We ran r²SCAN+rVV10 on an unsupported 6-cation-layer HfO2 (001) slab cleaved from the monoclinic P21/c phase (2x1 cell, bare film, Dy-doped at 2 Hf sites with 1 O vacancy, cell area 53 Å², dopants in the 2nd cation layer) (remark: not checked against measurements; includes a lasting rearrangement of the host) and found that its energy of solution per Dy ion, bixbyite Dy2O3 taken up, monoclinic HfO2 given off is 0.482 eV per Dy and its dopant-induced shift in the vacuum-level step ΔE_vac (dopant side minus far side) is 0.61 eV.